Computed values

1. In2AlGaSe4 (I-42m): WC (remark: without LO-TO splitting) top zone-centre optical mode 389 cm^-1
2. tetragonal Zr2Al (I4/mmm): DFT (r2SCAN) near-Fermi-level density of states (DOS, window half-width ≈ 0.2 eV) 0.777 states/eV per atom, mean Fermi speed 3.927 10⁵ m/s, intraband plasma frequency ωp (isotropic average) 4.557 eV, Drude plasma frequency for light polarized in the basal plane 4.904 eV, bare c-axis plasma frequency ωp,c 3.768 eV, (ρλ)_avg over directions 11.42 10⁻¹⁶ Ω m²